formula	symmetry	system	theory	remark	result
m-ZrO2	-	Ti-Hf pair (Ti_{Zr}–Hf_{Zr}), charge -2, spin 1, about C1 symmetry, nucleus: O with 2 Zr at 2.11 to 2.23 Å, 1 Hf at 2.15 Å and 1 Ti at 2.25 Å, 2.25 Å from the atom with the most spin	r²SCAN on HSE06 geometries	-	¹⁷O quadrupolar coupling constant CQ 0.36 MHz; Voronoi atomic spin population ρ 0.037 electrons
amorphous Al3O3N	-	reaction Al-O + H2 → Al-H + H-O of one molecule with one Al-O bond, at one 1.79 Å bond picked as typical, with the attacked Al bonded to 2 O and 2 N, and the leaving O to 3 Al at angles of 119° and 139° to the bond	r²SCAN+rVV10	barely checked against measurements; a learned potential made the glass; other bonds change too; probably about 0.2 eV too low, to judge by coupled cluster on molecules; the search is unsure in glasses with a metal; the attacked bond doesn't fully break	transition state energy ETS (referenced to the free gas and pristine glass) 2.72 eV
a-GaZnO (Ga:Zn = 2:1)	-	H atom (of a hydroxyl; nearest O at 0.966 and 2.10 Å; its O has Ga at 1.91 Å (which has 3 O), Zn at 1.98 Å (4 O)) at interstitial H (charge -1; as a hydroxyl; nearest metals Zn at 2.3 Å, Ga at 2.5 Å, Ga at 3.1 Å, Zn at 3.4 Å and Ga at 3.4 Å)	LAK on r²SCAN geometries	such values missed their lab check, which had only other elements; a learned potential made the glass; metals trap two of the electrons	²H quadrupole coupling constant C_Q 0.299 MHz; quadrupole asymmetry parameter η 0.07
a-GaZnO (Ga:Zn = 1:5)	-	Zn atom (with a share of the trapped electrons; neighbours O at 1.99, 1.99 and 2.00 Å; nearest metal Ga at 2.38 Å; 2.64 Å from the defect) at an O vacancy holding one H (charge -1; as H on metal; the missing O was bonded to 1 Ga and 3 Zn; nearest metals Ga at 1.7 Å, Zn at 1.8 Å, Zn at 2.3 Å, Zn at 2.6 Å and Zn at 3.1 Å)	r2SCAN meta-GGA	not checked against measurements; a learned potential made the glass; it may ionize in a larger cell; metals trap two of the electrons, and in HSE06 such forms are almost never as stable as charge +1; without the cell's charged background, about 0.2 eV higher per unit of positive charge; with the core hole its sign may differ	initial-state Zn 1s core-level binding energy shift relative to the Zn average in the defect-free film 0.09 eV; ΔEB(Zn 1s, initial state) with respect to the same site in the defect-free cell 0.07 eV
bare Ta(110)	-	surface Ta atom (bonded to H and 10 Ta; level with the adsorbate-free surface's top heavy atom; one of 2 alike) beside reacted HF (split into F (on Ta) and H (on Ta)), coverage 0.81 per nm²	PBEsol ΔSCF on r²SCAN+rVV10 geometries	its lab check passed, but had no case like this; other products may be lower	binding energy of the Ta 4f7/2 photoemission line (zero at the Fermi level, calibrated using one measured line) 21.90 eV; Ta 4f7/2 binding energy shift relative to the substrate peak 0.33 eV
amorphous phase of InGaZnO4 (3 K/ps quench)	-	In atom (bonded to 4 O and 1 H; to 6 O without the defect; 1.77 Å from the defect) at an O vacancy holding one H (charge -1; as H on metal; the missing O was bonded to 1 In, 1 Ga and 2 Zn; nearest metals Zn at 1.3 Å, Ga at 1.9 Å, Zn at 1.9 Å, In at 2.6 Å and Ga at 3.2 Å)	r2SCAN meta-GGA	not checked against measurements; a learned potential made the glass; it may ionize in a larger cell; metals trap two of the electrons, and in HSE06 such forms are almost never as stable as charge +1; without the cell's charged background, about 0.2 eV higher per unit of positive charge; with the core hole its sign may differ	initial-state In 1s core-level binding energy shift relative to the In average in the defect-free film -0.12 eV; ΔEB(In 1s, initial state) with respect to the same site in the defect-free cell -0.09 eV
a-In–Ga–Zn–O with cation ratio In:Ga:Zn = 1:4:1	-	In atom (bonded to 5 O; to 6 O without the defect; 2.72 Å from the defect) at an O vacancy holding two H (charge +2; as one H on metal and a hydroxyl; the missing O was bonded to 1 In, 1 Ga and 1 Zn; nearest metals Ga at 2.1 Å, Zn at 2.2 Å, In at 2.7 Å, Ga at 2.8 Å and Zn at 3.1 Å)	LAK on r²SCAN geometries	such values missed their lab check, which had only other elements; a learned potential made the glass	QCC C_Q for In-115 201 MHz
gaseous ScCl3(thf)	-	name: trichloro(tetrahydrofuran)scandium	G0W0@ωB97X-D3(BJ)//ωB97X-D3(BJ)	not checked against measurements	vertical ionization energy from occupied level 7 (counted from the HOMO, degenerate levels as one) 12.5 eV; vertical ionization energy from occupied level 8 (counted from the HOMO, degenerate levels as one) 13.5 eV; vertical ionization energy from occupied level 9 (counted from the HOMO, degenerate levels as one) 13.6 eV; vertical ionization energy from occupied level 10 (counted from the HOMO, degenerate levels as one) 14.0 eV; vertical ionization energy from occupied level 11 (counted from the HOMO, degenerate levels as one) 14.4 eV; vertical ionization energy from occupied level 12 (counted from the HOMO, degenerate levels as one) 15.7 eV
α-Al2O3	-	Ni interstitial defect, total magnetization (μB): 0 for q = 0, 1 for q = -1	r2SCAN meta-GGA	one charge is never the lowest (negative U); from an extrapolated curve; such values missed their lab check	lattice relaxation energy in charge state -1, starting from the relaxed structure of charge state 0 1.63 eV; Huang–Rhys S of the final charge state -1 after a vertical transition at the geometry of charge state 0 37
rutile TiO2	#136	Os replacing Ti, total magnetization (μB): 1 for q = -1, 0 for q = -2	r2SCAN meta-GGA	the spin is unsure; depends on the cell's size; such energies were too low in their lab check	E_opt (vertical), electron photoionization to the conduction band from charge -2 0.51 eV
hydrolysis of the Si–O bond in the SiGe cluster model SiH2(GeH3)-OH by H2O in aqueous solution	-	associative route in pure H₂O, 3 explicit waters in addition to the reactants	LC-ωPBE-D3(BJ)/SMD//B3LYP-D4	this method missed its lab check; in ωB97M-V/SMD it lies below a neighboring minimum, so is no barrier from that side	ΔG(separated reactants → TS1) for Si-O formation with 2 H transfers at 25 °C 88.3 kJ mol⁻¹; free energy of the second transition state (Si–O bond breaking and 2 hydrogen transfers) with respect to the isolated reactants at 25 °C 87.7 kJ mol⁻¹
a-In–Ga–Zn–O with cation ratio In:Ga:Zn = 1:1:4	-	O atom (bonded to 1 In and 3 Zn; 2.81 Å from the defect) at interstitial H (charge +1; as a hydroxyl; nearest metals Zn at 2.4 Å, Zn at 2.4 Å, Zn at 2.4 Å, Zn at 2.6 Å and In at 2.7 Å)	r2SCAN meta-GGA	not checked against measurements; a learned potential made the glass; includes a lasting rearrangement of the glass; without the cell's charged background, about 0.2 eV higher per unit of positive charge; with the core hole its sign may differ	initial-state O 1s core-level binding energy shift relative to the O average in the defect-free film -0.15 eV; ΔEB(O 1s, initial state) with respect to the same site in the defect-free cell -0.14 eV